First-principles data

## Sr3ReH7 in P63/mmc, +1.5% uniaxial strain along [0001]
AM05 results
electron band mass: 0.95 m0

## BaSnN2C2S2Cl2 in Pm, +1.6% equibiaxial strain in (001)
PBEsol results
electron band mass: 0.87 m0

## TiBr4 in C2/c, +2.4% biaxial strain in the (001) plane
r²SCAN+D3(BJ) results
electron band mass: 4.20 m0

## wurtzite lithium iodide, (0001)-plane biaxial strain: -2.25%, cell clamped out of plane
PBE+D3 results
electron band mass: 0.34 m0

## ScY2InO6 in R3
PBE results
electron band mass: 0.49 m0

## Hf2ZrTiO8 in C222, +1% equibiaxial strain in (001)
PBE results
electron band mass: 0.92 m0

## YAlO3 (yttrium orthoaluminate) in P3m1
PBEsol results
electron band mass: 0.37 m0

## Mg2SnSiN4 in I-4, +1% biaxial strain in the (001) plane
PBEsol results
electron band mass: 0.25 m0

## RbSbF6 (rubidium hexafluoroantimonate) in R-3, +1.2% equibiaxial strain in (10-10)
PBEsol results
electron band mass: 0.86 m0

## Zn5STe4 in R3m
r2SCAN results
electron band mass: 0.17 m0

## ScAlN2 in P4/mmm
PBEsol results
electron band mass: 0.21 m0

## Sn2HfGeAs4 in Cm
PBE results
remark: doubtful: the gap is so narrow that the bands may be inverted
electron band mass: 0.59 m0

## GeSi11 in P-4m2
revPBE results
remark: doubtful
electron band mass: 0.27 m0

## Sr2MnTeO6 in I4/m
PW91+U results
remark: not the ground state
electron band mass: 0.44 m0

## SnSi5C6 in P3m1, -2.4% biaxial strain in the (0001) plane
PBE results
electron band mass: 0.54 m0

## LiSbTe2 in R-3m
r2SCAN results
remark: doubtful
electron band mass: 0.18 m0

## SiGe3O8 in C2, -2.4% equibiaxial strain in (010)
GLLB-SC results
electron band mass: 0.57 m0

## GeTi2O6 in C222
PBE results
remark: doubtful
electron band mass: 1.59 m0

## SnSe2 (tin(IV) selenide), 2D sheet
r2SCAN results
electron band mass: 0.33 m0

## Ba2HfPbO6 in P4/mmm, uniaxially strained by -1.2% along [001]
r2SCAN results
electron band mass: 0.22 m0

## MgZnSSe in Pmm2
PBEsol+SOC results
electron band mass: 0.17 m0

## ScCu2GaO4 in P-3m1, P = 12 GPa
r2SCAN results
electron band mass: 0.51 m0

## SnC in P3m1
PBE results
electron band mass: 0.09 m0

## BeLa2Sb2Te in P-6m2, P = 1.5 GPa
r²SCAN+SOC results
electron band mass: 0.55 m0

## θ-aluminium oxide in C2/m, +0.8% equibiaxial strain in (001)
PBEsol results
electron band mass: 0.37 m0

## HfSSe in R3m
PBE+D3(BJ) results
electron band mass: 0.27 m0

## Ba2AlTaO6 (barium aluminum tantalate) in P4/mmm, +1% equibiaxial strain in (001)
PBEsol results
remark: doubtful
electron band mass: 0.41 m0

## KAg2PS4 in I-42m
PBE results
electron band mass: 0.24 m0

## TiSi3O8 in P3m1, constrained to the GeSi3O8 lattice
PBE results
remark: doubtful
electron band mass: 4.29 m0

## PbGeTi2O6 in P4/mmm
PBE results
remark: doubtful
electron band mass: 0.63 m0

## Na2CuBr3 in P-3m1
AM05 results
electron band mass: 0.28 m0

## AuAsSSe in R3m, P = 3 GPa
vdW-DF-cx results
remark: doubtful: the gap is so narrow that the bands may be inverted
electron band mass: 0.19 m0